- O8P2Rb2V in #62: r2SCAN+U density-of-states mass of conduction electrons 6.5 m0, electron effective density of states (Nc) at 300 K 4.2e+20 cm⁻³, splitting between the lowest CB and the next like-spin CB 0.00 eV, spin splitting between the conduction band edges 0.71 eV, valence-band hole effective mass 14 m0, hole DOS mass m_dh 8.0 m0
- SnSb in Cmcm: r2SCAN+rVV10 theoretical band gap 0.00 eV; vs lab value: SnSb (phase not stated): band gap 0 eV (a metal, no gap)
- Ba3Rh4Si16 in #139: r²SCAN density of states at the Fermi level 0.43 per eV per atom
- La3Au3Zn8 in Immm: r²SCAN volume-specific absorption cross-section σ_abs/V of a small sphere in H₂O (400–700 nm) 18 μm²/μm³, volume-specific absorption cross-section σ_abs/V of a small sphere in H₂O (700–1350 nm) 4.5 μm²/μm³
- CoPd6Zn in P4/mmm: r²SCAN real part ε_1 of the complex permittivity for 633 nm light -13, imaginary dielectric function ε_2(633 nm) 21
- CoMg15 in #187: r²SCAN mean Bader atomic volume of magnesium 14.9 Å3, mean Bader atomic volume of cobalt 60.5 Å3
- NpV2PoO8 in Imm2: r²SCAN V–O nearest-neighbor distance 1.71 Å, Po–O nearest-neighbor distance 2.14 Å, Np–O nearest-neighbor distance 2.28 Å
- magnesium orthovanadate in #64: GW (G0W0 from r2SCAN) theoretical band gap 5.87 eV; vs lab value: optical gap 3.85 eV (fundamental absorption boundary, optical absorption)